DFT results

* orthorhombic Ga5Co2La (Immm, orthorhombic), (100)-oriented surface, 9.9 Å slab: r2SCAN density of states within about 0.2 eV of the Fermi level 0.610 states/eV per atom
* hexagonal InNiLa (P-62m, hexagonal): GAM density of states within about 0.2 eV of the Fermi level 0.855 states/eV per atom
* Zr2CrZn (P4/mmm): BEEF-vdW density of states within about 0.2 eV of the Fermi level 1.110 states/eV per atom, mean Fermi velocity 2.836 10⁵ m/s
* monoclinic NiV2Si2 (C2/m, monoclinic): HSE06 density of states within about 0.2 eV of the Fermi level 0.270 states/eV per atom
* hexagonal Ni5Mo (P-62m, hexagonal): mBEEF density of states within about 0.2 eV of the Fermi level 1.111 states/eV per atom
* Ti3Pt2PdZn2Al (Amm2): r2SCAN density of states within about 0.2 eV of the Fermi level 0.585 states/eV per atom
* RhLa2, (11-20)-oriented film, approximately 8 Å thick: PBEsol density of states within about 0.2 eV of the Fermi level 1.210 states/eV per atom
* Pt2Pd2Ni5 (C2/m), (001) surface, 11.0 Å film: PBEsol density of states within about 0.2 eV of the Fermi level 1.536 states/eV per atom, spin polarisation near the Fermi level -67.52 %, largest spin moment on one atom 0.810 μB
* RuPtP (F-43m), (110) surface, 11.8 Å film: PBEsol (remark: doubtful) density of states within about 0.2 eV of the Fermi level 0.541 states/eV per atom
* tetragonal NiPdCaP2 (I-4m2, tetragonal), (100)-oriented surface, 8.0 Å slab: MS-B86bl density of states within about 0.2 eV of the Fermi level 0.409 states/eV per atom
* hexagonal RhV2C (P6_3/mmc, hexagonal): PBEsol density of states within about 0.2 eV of the Fermi level 0.778 states/eV per atom, shear modulus (Hill average) 116.9 GPa, Young's modulus (Hill average) 305.5 GPa, elastic constant C11 440.8 GPa, elastic constant C12 173.3 GPa, elastic constant C13 163.9 GPa
* tetragonal GaPd2CaGe (P4/nmm, tetragonal), (100)-oriented surface, 6.2 Å slab: r2SCAN density of states within about 0.2 eV of the Fermi level 0.651 states/eV per atom
* MnAl (P4/mmm), (101) surface, 10.7 Å film: PBEsol density of states within about 0.2 eV of the Fermi level 0.685 states/eV per atom, spin polarisation near the Fermi level -38.85 %, largest spin moment on one atom 2.728 μB
* cubic SnIrHf (F-43m, cubic), (110)-oriented surface, 6.7 Å slab: PBEsol density of states within about 0.2 eV of the Fermi level 1.057 states/eV per atom
* cubic PtGe2 (Fm-3m, cubic), (111)-oriented surface, 10.4 Å slab: HSE06 density of states within about 0.2 eV of the Fermi level 0.329 states/eV per atom
* hexagonal AlNiYb (P-62m, hexagonal): r2SCAN+rVV10 density of states within about 0.2 eV of the Fermi level 1.450 states/eV per atom
* rhombohedral Al2Y4La (R-3m, rhombohedral), (10-11)-oriented surface, 4.5 Å slab: HISS density of states within about 0.2 eV of the Fermi level 1.045 states/eV per atom
* MgTaN2 (I41/amd), (101) surface, 3.8 Å film: PBEsol density of states within about 0.2 eV of the Fermi level 0.698 states/eV per atom
* cubic BiPdAs (P2_13, cubic), (001)-oriented surface, 6.3 Å slab: PBEsol (remark: doubtful) density of states within about 0.2 eV of the Fermi level 0.427 states/eV per atom
* rhombohedral Bi2AuPt (R-3m, rhombohedral), (11-20)-oriented surface, 8.0 Å slab: r2SCAN+rVV10 density of states within about 0.2 eV of the Fermi level 0.501 states/eV per atom
* rhombohedral Sn8AgAu6 (R-3, rhombohedral), (10-11)-oriented surface, 13.1 Å slab: r2SCAN+SOC (remark: doubtful) density of states within about 0.2 eV of the Fermi level 0.365 states/eV per atom
* trigonal Al2InPSb2 (P3m1, trigonal): LDA density of states within about 0.2 eV of the Fermi level 0.044 states/eV per atom, shear modulus (Hill average) 29.94 GPa, Young's modulus (Hill average) 76.75 GPa, elastic constant C11 100.6 GPa, elastic constant C12 38.39 GPa, elastic constant C13 33.09 GPa
* Nb5Te4 (I4/m): HSE06 density of states within about 0.2 eV of the Fermi level 0.442 states/eV per atom
* MgYbGa4 (P-6m2), (11-20) surface, 4.4 Å film: PBEsol density of states within about 0.2 eV of the Fermi level 0.809 states/eV per atom